When an O atom (bonded to 2 In and 2 Zn at 1.90 to 2.33 Å) in a-InGaZnO₄ (low density, 5.53 g/cc) (sample 6, generated by quenching, no defect introduced) is calculated with HSE06 on r2SCAN geometries (remark: such values missed their lab check; a learned potential made the glass), the ¹⁷O quadrupolar coupling constant C_Q is 2.58 MHz.
We ran DFT-r2SCAN on an O atom (bonded to 2 In and 2 Zn; 3.89 Å from the defect) at an O vacancy (charge +2; the missing O was bonded to 2 In and 1 Ga; nearest metals In at 2.2 Å, Ga at 2.7 Å, Zn at 2.7 Å, In at 2.7 Å and Zn at 3.0 Å) in amorphous In-Ga-Zn oxide (In:Ga:Zn = 2:1:1) (remark: such values missed their lab check; a learned potential made the glass; the sign means little, as η is near 1) and found that its ¹⁷O quadrupolar coupling constant C_Q is -3.59 MHz and its EFG asymmetry parameter η is 0.90.
We ran HSE06 on r2SCAN geometries on an O atom (bonded to 2 In and 2 Ga; 2.84 Å from the defect) at interstitial H (charge -1; as H on metal; nearest metals Zn at 1.6 Å, In at 2.2 Å, Ga at 2.2 Å, Ga at 3.3 Å and Zn at 3.6 Å) in amorphous In-Ga-Zn-O (In:Ga:Zn = 1:2:1) (remark: such values missed their lab check; a learned potential made the glass; usually not the lowest form at this charge; includes a lasting rearrangement of the glass) and found that its ¹⁷O quadrupolar coupling constant C_Q is 4.34 MHz.
We ran LAK on r2SCAN geometries on an O atom (bonded to 1 Ga and 2 Zn; to 2 Ga and 1 Zn without the defect; 1.61 Å from the defect) at interstitial H (charge -1; as a hydroxyl; nearest metals Ga at 2.4 Å, Zn at 2.5 Å, Zn at 2.5 Å, In at 2.5 Å and Zn at 2.6 Å) in amorphous In-Ga-Zn-O (In:Ga:Zn = 2:1:3) (remark: such values missed their lab check; a learned potential made the glass; it may ionize in a larger cell; metals trap two of the electrons, and in HSE06 such forms are almost never as stable as charge +1; includes a lasting rearrangement of the glass) and found that its ¹⁷O quadrupolar coupling constant C_Q is 3.34 MHz.
We ran DFT-r2SCAN on an O atom (bonded to 1 In and 2 Ga; 2.52 Å from the defect) at interstitial H (charge +1; as a hydroxyl; nearest metals Ga at 2.7 Å, In at 2.8 Å, In at 2.8 Å, In at 2.8 Å and Zn at 2.9 Å) in amorphous In-Ga-Zn-O (In:Ga:Zn = 3:1:2) (remark: such values missed their lab check; a learned potential made the glass; includes a lasting rearrangement of the glass) and found that its ¹⁷O quadrupolar coupling constant C_Q is 4.33 MHz and its EFG asymmetry parameter η is 0.26.
When an O atom (bonded to 4 Zn at 1.98 to 2.14 Å) in amorphous indium zinc oxide with an atomic In:Zn ratio of 1:3 (sample 1, generated by quenching, no defect introduced) is calculated with HSE06 on r2SCAN geometries (remark: such values missed their lab check; a learned potential made the glass), the ¹⁷O quadrupolar coupling constant C_Q is -1.91 MHz.
When an O atom (bonded to 2 Ga and 1 Zn at 1.87 to 1.95 Å) in amorphous In-Ga-Zn oxide (In:Ga:Zn = 2:2:1) (defect-free, quenched sample 7) is calculated with HSE06 on r2SCAN geometries (remark: such values missed their lab check; a learned potential made the glass), the ¹⁷O quadrupolar coupling constant C_Q is 3.86 MHz.
We ran DFT-r2SCAN on an O atom (bonded to 1 In and 2 Ga; 2.95 Å from the defect) at an O vacancy (charge 0; the missing O was bonded to 2 In, 1 Ga and 1 Zn; nearest metals In at 1.4 Å, Ga at 1.7 Å, Zn at 2.5 Å, In at 2.5 Å and In at 3.7 Å) in amorphous In-Ga-Zn-O (In:Ga:Zn = 3:1:1) (remark: such values missed their lab check; a learned potential made the glass) and found that its ¹⁷O quadrupolar coupling constant C_Q is 5.20 MHz and its EFG asymmetry parameter η is 0.40.